Task: estimate the DFT-r2SCAN result for the (110) surface plane of beta-YDS in #12.
Answer: VBM depth below vacuum 6.5 eV

Task: estimate the DFT-r2SCAN result for the (001) surface plane of MgPtO$_3$ in #12.
Answer: VBM depth below vacuum 7.7 eV

Q: What does r2SCAN+rVV10 give for the (0001) surface of MgBeP2S6 in P-31c?
A: The VBM depth below vacuum is 6.7 eV.

Task: estimate the DFT-r2SCAN result for the (310) surface plane of Li$_3$AuZnAlAs$_3$ in #20.
Answer: VBM depth below vacuum 4.2 eV

Task: estimate the DFT-r2SCAN result for the (10$\bar{1}$0) surface plane of ZnMoN$_2$ in #186.
Answer: VBM depth below vacuum 3.7 eV

Q: What does DFT-r2SCAN give for the (100) surface plane of Ca$_2$LaGeN in #127?
A: The VBM depth below vacuum is 2.0 eV.

Task: estimate the DFT-r2SCAN result for the (010) surface of LiCaCuSiS4 in P21/c.
Answer: VBM depth below vacuum 5.3 eV

Q: What does DFT-r2SCAN give for the (0001) surface plane of TlO in #166?
A: The VBM depth below vacuum is 5.0 eV.

Q: What does DFT-r2SCAN give for the (01-12) surface of Hg3UO6 in R-3?
A: The VBM depth below vacuum is 6.8 eV.

Q: What does DFT-r2SCAN give for the (130) surface plane of strontium lutetium oxide in #63?
A: The VBM depth below vacuum is 4.2 eV.

Task: estimate the r2SCAN+rVV10 result for the (110) surface plane of AgGe$_2$P$_3$ in #36.
Answer: VBM depth below vacuum 5.3 eV

Task: estimate the DFT-r2SCAN result for the (10-1) surface of Pb3Bi2Te6 in C2/m.
Answer: VBM depth below vacuum 5.0 eV